Simulation summary

Within revPBE, the (100) surface of Li3GaAl2O6 [C2/m] (8.7 Å film) is found to have a CBM depth below vacuum of 2.36 eV.
Within PBE, ordered AlAs₀.₇₅P₀.₂₅ [P4̄3m] is found to have a reciprocal of the direction-averaged inverse hole effective mass of 0.262 m_e.